Simulation summary

Within PBEsol, NbMoN2 (P-3m1) (+3% shear strain between [1-100] and [0001]) is found to have a mean distance to the nearest neighbour of 2.158 Å, a shortest distance from Nb to its first shell of neighbours of 2.174 Å and a longest distance from Nb to its first shell of neighbours of 2.223 Å.
NbTa2Si6 (C222, no. 21) (+2.4% axial strain along [010] at fixed cross-section) was studied in PBEsol, where its mean distance to the nearest neighbour equals 2.577 Å, its shortest distance from Ta to its first shell of neighbours equals 2.615 Å and its longest distance from Ta to its first shell of neighbours equals 2.832 Å.
An atomically thin sheet of PbSnSSe (ε_biax = -0.75% in plane) was studied in LDA, where its mean distance to the nearest neighbour equals 2.665 Å, its height between the outermost atoms equals 2.832 Å, its shortest distance from S to its first shell of neighbours equals 2.644 Å and its longest distance from S to its first shell of neighbours equals 2.730 Å.
Within rev-vdW-DF2, CrBiS2Br2 (Pmm2, no. 25) (+3.6% axial strain along [010] at fixed cross-section) is found to have a mean distance to the nearest neighbour of 2.620 Å, a shortest distance from Br to its first shell of neighbours of 2.540 Å and a longest distance from Br to its first shell of neighbours of 2.920 Å.
CdGe2SiTe5 (P3m1, no. 156) ((0001) plane strained biaxially by -2.4%, remaining dimensions unchanged) was studied in rev-vdW-DF2, where its mean distance to the nearest neighbour equals 2.849 Å, its shortest distance from Si to its first shell of neighbours equals 2.743 Å and its longest distance from Si to its first shell of neighbours equals 2.955 Å.
Within PBEsol, Cu3Ni (R-3m, no. 166) ((0001) plane strained biaxially by +2%, remaining dimensions unchanged) is found to have a mean distance to the nearest neighbour of 2.509 Å, a shortest distance from Ni to its first shell of neighbours of 2.497 Å and a longest distance from Ni to its first shell of neighbours of 2.545 Å.
Within PBEsol, ordered RbCuCl1.5Br1.5 (Cm, no. 8) (cell parameters taken from Cs2Cu2Cl3Br3) is found to have a mean distance to the nearest neighbour of 2.593 Å and a mean distance from the Rb site to its first shell of neighbours of 3.850 Å.
Within PBEsol, MnFePtPd (Cmmm) (on the lattice of MnFePtNi) is found to have a mean distance to the nearest neighbour of 2.525 Å and a mean distance from the Pd site to its 12 nearest neighbours of 2.630 Å.
Within PBEsol, L12 FePd3 ((001) plane strained biaxially by +2.4%, remaining dimensions unchanged) is found to have a mean distance to the nearest neighbour of 2.738 Å, a shortest distance from Pd to its first shell of neighbours of 2.738 Å and a longest distance from Pd to its first shell of neighbours of 2.770 Å.
GeSi6C7 (I-4m2, no. 119) ((100) plane strained biaxially by -3%, remaining dimensions unchanged) was studied in PBE, where its mean distance to the nearest neighbour equals 1.858 Å, its shortest distance from Ge to its first shell of neighbours equals 1.920 Å and its longest distance from Ge to its first shell of neighbours equals 1.935 Å.
An atomically thin sheet of SnPbO2 (ε_biax = +3.2% in plane) was studied in PBE, where its mean distance to the nearest neighbour equals 2.239 Å, its height between the outermost atoms equals 2.345 Å, its shortest distance from Pb to its first shell of neighbours equals 2.369 Å and its longest distance from Pb to its first shell of neighbours equals 2.405 Å.
WMo2VS8 (Imm2) (+1.5% shear strain between [001] and [010]) was studied in r2SCAN+D3(BJ), where its mean distance to the nearest neighbour equals 2.378 Å, its shortest distance from W to its first shell of neighbours equals 2.376 Å and its longest distance from W to its first shell of neighbours equals 2.395 Å.